[SevenNet-l3i5+D3(BJ) (machine-learned potential)] In₂SeS (R3m), sheared by +1.12% between the [11̄00] and [0001] axes: strain energy per atom = 0.091 meV/atom, shearing stress = 0.091 GPa
[Stillinger-Weber (force field)] Zn6S3SeTe2 (P3m1), -0.8% biaxial strain in the (0001) plane: strain energy per atom = 1.924 meV/atom, average of the two in-plane principal stresses (tension taken as positive) = -1.665 GPa
[PET-MAD-S 1.6 (machine-learned potential)] L12 LaPd3 (Pm-3m), -2% biaxial strain in the (001) plane: strain energy per atom = 8.395 meV/atom, average of the two in-plane principal stresses (tension taken as positive) = -3.774 GPa
[PET-OMat-S (machine-learned potential)] Li₃FeN₂ (lithium nitridoferrate(III)) (Ibam), ε_[010] = -2.4%, uniaxial: strain energy per atom = 3.536 meV/atom, uniaxial stress (+ tensile, − compressive) = -5.226 GPa
[DFT (LDA)] MoW₃S₈ (P6̄m2), under biaxial strain of -4.5% in the (0001) plane: strain energy per atom = 75.43 meV/atom, average of the two in-plane principal stresses (tension taken as positive) = -17.15 GPa
[MACE-MPA-0 (machine-learned potential)] TiZrSi₂ (Pmn2₁), -2.4% biaxial (001) strain at constant perpendicular cell length: strain energy per atom = 23.04 meV/atom, average of the two in-plane principal stresses (tension taken as positive) = -9.975 GPa
[PET-OMAD-S+D3(BJ) (machine-learned potential)] LiAlH₄ (lithium alanate) (I4₁/a), ε_[001] = +1%, uniaxial: strain energy per atom = 0.125 meV/atom, uniaxial stress (+ tensile, − compressive) = 0.512 GPa
[MACE-MPA-0 (machine-learned potential)] NiAs-type molybdenum mononitride, ε_[112̄0] = +1%, uniaxial: strain energy per atom = 1.554 meV/atom, uniaxial stress (+ tensile, − compressive) = 4.951 GPa
[MACE-MPA-0 (machine-learned potential)] MgZn4S4Se (R3m), +3% uniaxial strain along [0001]: strain energy per atom = 6.041 meV/atom, uniaxial stress (+ tensile, − compressive) = 3.013 GPa
[PET-OMat-S (machine-learned potential)] Cu₆SbAsSe₈ (Amm2), under biaxial strain of +0.75% in the (001) plane: strain energy per atom = 0.442 meV/atom, average of the two in-plane principal stresses (tension taken as positive) = 0.436 GPa
[SevenNet-l3i5 (machine-learned potential)] MoWC (I4̄m2), ε_[110] = +0.8%, uniaxial: strain energy per atom = 0.486 meV/atom, uniaxial stress (+ tensile, − compressive) = 1.495 GPa
[SevenNet-l3i5 (machine-learned potential)] Ti₂WHfO₈ (Imm2), ε_[010] = -1.6%, uniaxial: strain energy per atom = 3.153 meV/atom, uniaxial stress (+ tensile, − compressive) = -5.489 GPa
[DFT (PBEsol)] Li3SbO4 (I4/mmm), +1.6% biaxial strain in the (001) plane: strain energy per atom = 4.227 meV/atom, average of the two in-plane principal stresses (tension taken as positive) = 4.799 GPa
[DFT (PBE)] AlIn₂Sb₃ (P3m1), ε_[112̄0] = +1%, uniaxial: strain energy per atom = 0.465 meV/atom, uniaxial stress (+ tensile, − compressive) = 0.496 GPa
[MACE-MPA-0 (machine-learned potential)] WNb₂TaC₄ (Pmm2), +4.5% biaxial (001) strain at constant perpendicular cell length: strain energy per atom = 100.8 meV/atom, average of the two in-plane principal stresses (tension taken as positive) = 28.18 GPa
[SevenNet-0 (machine-learned potential)] Sn₂Rb₂O₃ (R3̄m), under biaxial strain of -0.5% in the (0001) plane: strain energy per atom = 0.295 meV/atom, average of the two in-plane principal stresses (tension taken as positive) = -0.381 GPa
[PET-OMat-S (machine-learned potential)] fluorite-type lutetium dihydride (Fm3̄m), under biaxial strain of -3% in the (001) plane: strain energy per atom = 8.607 meV/atom, average of the two in-plane principal stresses (tension taken as positive) = -4.622 GPa
[AM05] HfZrO₄ (P4̄m2), under biaxial strain of +2% in the (001) plane: strain energy per atom = 14.95 meV/atom, average of the two in-plane principal stresses (tension taken as positive) = 10.78 GPa
[SevenNet-l3i5 (machine-learned potential)] FeCoPtNi (Pmmm), -0.8% biaxial strain in the (001) plane: strain energy per atom = 1.521 meV/atom, average of the two in-plane principal stresses (tension taken as positive) = -2.526 GPa
[DFT (r2SCAN)] Ga₂TeSe, 2D form, -0.5% in-plane biaxial strain: strain energy per atom = 0.624 meV/atom, average in-plane stress (tensile positive) = -0.451 N/m
[MACE-MPA-0 (machine-learned potential)] HfLi₈O₆ (R3̄), under biaxial strain of +1.6% in the (0001) plane: strain energy per atom = 2.949 meV/atom, average of the two in-plane principal stresses (tension taken as positive) = 3.169 GPa
[PET-MAD-S 1.6 (machine-learned potential)] Zn₃S₂Se (P3m1), +2.4% biaxial (112̄0) strain at constant perpendicular cell length: strain energy per atom = 11.80 meV/atom, average of the two in-plane principal stresses (tension taken as positive) = 3.622 GPa
[PET-OMat-S (machine-learned potential)] Si₄Ge₃Sn (Pm), under biaxial strain of +1% in the (001) plane: strain energy per atom = 2.139 meV/atom, average of the two in-plane principal stresses (tension taken as positive) = 1.453 GPa
[DFT (PBEsol)] Bi₃SbTe₆, 2D form, uniaxial strain of +1% parallel to the shortest primitive vector: strain energy per atom = 0.473 meV/atom, 2D uniaxial stress σ (positive in tension) = 0.527 N/m